crystal & symmetry & system & functional & remark & result \\
\hline
gaseous Co(SiH3)(CO)3 & - & name: tricarbonyl(silyl)cobalt & PBE0-D3(BJ)//ωB97X-D3(BJ) & not checked against measurements; the double hybrid and the other functionals disagree & vertical IE 8.06 eV; IP_ad 7.35 eV; vertical electron affinity (VEA) 1.06 eV; adiabatic electron affinity 2.23 eV; VDE of the anion 2.88 eV \\
WF6 adsorbed on bare MgO(100) & - & coverage 0.71 per nm², intact & HSE06-D3//r²SCAN+rVV10 & not checked against measurements; a bond of the surface opens & ΔE_ads (negative means binding) -2.36 eV \\
the reaction Al(C2H5)2F* → Al(C2H5)F* + C2H5* on Al/Co-terminated CoAl(110) & - & - & harmonic transition-state theory on optB88-vdW//rev-vdW-DF2 & the same calculation in rev-vdW-DF2 missed its lab check on barriers & log10 of the forward rate constant in s⁻¹ at 200 °C 12.5; log10 of the forward rate constant in s⁻¹ at 300 °C 12.5; log10 of the forward rate constant in s⁻¹ at 400 °C 12.5; base-10 logarithm of the per-site reverse rate constant in s⁻¹ at 300 °C and unit coverages 8.8; log10 of the reactive sticking probability at 300 °C 0.0 \\
Rh & Fm-3m & Al on Rh's site next to a vacancy of Rh, in the lowest form on its migration path & RPBE & a rival form or path lies close; the same calculation in PBEsol missed its lab check & relaxation volume -4.9 Å³ \\
a-Al₂O₃ (7.2 OH/nm²) & - & reaction O-H* + HfCl4 → O-HfCl3* + HCl at a full inhibitor layer of bis(dimethylamino)dimethylsilane (bound by SiMe2(NMe2)2 + H* → SiC4H12N* + C2H7N; 1.8 per nm²), 1.11 nm² surface unit cell & ωB97M-V//r²SCAN+rVV10 & not checked against measurements; a lower path may exist; from a constrained structure, not a true saddle; one patch of a glass that a learned potential made; the slab has a lower form; the top may be a constrained point on the way into the layer & E_TS relative to the separated reactants -0.39 eV; transition-state energy difference between the inhibited and uninhibited surfaces (inhibited − uninhibited, each at its best site) 1.53 eV \\
gas-phase reaction Mo(NEtMe)6 + NH3 → Mo(NH2)(NEtMe)5 + HNEtMe & - & - & transition-state theory on PBE0-D3(BJ) & not checked against measurements; the barrier from the reactants' complex may be much higher & log10(k′/s⁻¹), with k′ the pseudo-first-order rate constant at 100 Pa co-reactant and 200 °C -28.1; log10(k′/s⁻¹), with k′ the pseudo-first-order rate constant at 100 Pa co-reactant and 300 °C -23.1; log10(k′/s⁻¹), with k′ the pseudo-first-order rate constant at 100 Pa co-reactant and 400 °C -19.5 \\
a-SiO₂ (4.1 OH/nm²) & - & reaction O-H* + CoCp2 → O-Co(C5H5)* + CpH (CoCp2 = bis(cyclopentadienyl)cobalt) at a full inhibitor layer of bis(dimethylamino)dimethylsilane (bound by SiMe2(NMe2)2 + H* → SiC4H12N* + C2H7N; 2.1 per nm²), less one molecule per cell,, surface cell area 1.45 nm², p = 10 Pa & transition-state theory on optB88-vdW//r²SCAN+rVV10 & not checked against measurements; one patch of a glass that a learned potential made; the reference layer relaxed to a lower form; the slab has a lower form; with estimated vibrations & Arrhenius desorption energy E_des of the gaseous product, T = 250 °C 1.00 eV; log10 of the desorption rate constant of the gaseous product in s⁻¹ at 250 °C 9.0 \\
amorphous mixed oxide of indium, gallium and zinc in the atomic proportions 4:2:3 & - & O atom (bonded to 2 In and 2 Zn at 1.96 to 2.21 Å), quenched, defect-free, sample ID 4 & HSE06 on r²SCAN geometries & such values missed their lab check; a learned potential made the glass & ¹⁷O quadrupolar coupling constant C_Q 3.04 MHz \\
Sn in place of one Ta atom 0.8 Å below the Si-terminated TaSi2(10-12) surface & - & Sn relaxes off the site & r²SCAN+rVV10 on rescaled rev-vdW-DF2 geometries & the same calculation in rev-vdW-DF2 missed its lab check on pure metals; reference state: metastable, as a structure with a displaced host atom lies lower & ΔE_seg (this site minus the equivalent site at 4.2 Å depth) -3.43 eV \\
LaF3(0001) & - & reaction La* + THF(g) → La(THF)* at a top La atom (originally bonded to 9 F), 1.33 nm² cell & r²SCAN+rVV10 & not checked against measurements & energy change on ligand uptake -0.95 eV \\
near-surface H out-diffusion in Nb(110) & - & 1.6 H atoms/nm², from the lowest-energy site at a depth of 2.15–4.3 Å to the lowest-energy site within 2.15 Å below the surface & BEEF-vdW on rescaled rev-vdW-DF2 geometries & - & E_a (overall, without ZPE) 0.33 eV \\
amorphous oxide of Ga and Zn in the atomic ratio 1:1 & - & Zn atom (with a share of the trapped electrons; neighbours O at 1.99, 2.02 and 2.02 Å; nearest metal Ga at 2.62 Å; 1.97 Å from the defect) at an O vacancy holding one H (charge -1; as H on metal; the missing O was bonded to 1 Ga and 3 Zn; nearest metals Ga at 1.5 Å, Zn at 1.7 Å, Zn at 1.8 Å, Zn at 2.0 Å and Ga at 3.3 Å) & HSE06 ΔSCF on r²SCAN geometries & not checked against measurements; a learned potential made the glass; metals trap two of the electrons, and in HSE06 such forms are almost never as stable as charge +1; without the cell's charged background, about 0.2 eV higher per unit of positive charge & Zn 2p binding energy relative to the average for zinc in the defect-free film 0.29 eV \\
In₂O₃ (amorphous) & - & O atom (neighbours In at 2.04 Å (which has 5 O), In at 2.09 Å (6 O), In at 2.20 Å (6 O); 2.33 Å from the defect) at interstitial H (charge -1; as H on metal; nearest metals In at 1.8 Å, In at 2.3 Å, In at 2.5 Å, In at 2.5 Å and In at 3.2 Å) & LAK ΔSCF on r²SCAN geometries & not checked against measurements; a learned potential made the glass; usually not the lowest form at this charge; without the cell's charged background, about 0.2 eV higher per unit of positive charge & O 1s binding energy relative to the average for oxygen in the defect-free film -0.59 eV \\
transition state for the gas-phase ligand-exchange reaction Ta(CH₃)₃Cl₂ + SiH₂Cl₂ → Ta(CH₃)₂Cl₃ + SiH₂ClCH₃ & - & S = 0 pathway & ωB97X-D3(BJ) & - & Ta···C separation in the bond undergoing cleavage 2.21 angstrom; Mayer bond order of the breaking Ta–C bond 0.83; Si···Cl separation in the bond undergoing cleavage 2.21 angstrom; Mayer bond order of the breaking Si–Cl bond 0.82; bond-forming Ta···Cl distance 2.71 angstrom; MBO of the forming Ta–Cl bond 0.35 \\
amorphous InGaZnO4 of low density (4.75 g/cm³) & - & O atom (neighbours Ga at 1.85 Å (which has 4 O), Zn at 1.89 Å (3 O), In at 2.27 Å (4 O); 3.57 Å from the defect) at an O vacancy holding one H (charge 0; as H on metal; the missing O was bonded to 2 In and 1 Ga; nearest metals Ga at 1.7 Å, In at 2.7 Å, Zn at 3.3 Å, Ga at 3.3 Å and In at 3.4 Å) & LAK on r²SCAN geometries & not checked against measurements; a learned potential made the glass & one-third of the trace of the ¹⁷O hyperfine tensor -71.4 MHz; smallest-magnitude principal component of the oxygen-17 hyperfine interaction -60.8 MHz; principal value of A(¹⁷O) with the second-largest magnitude -61.7 MHz; principal ¹⁷O HFCC (largest in magnitude) -91.6 MHz \\
(505̄1) twin boundary of WC-structured MoP & - & - & PBEsol & not checked against measurements; a lower structure may exist; may depend on the cell's size & separation energy 3.53 J/m2 \\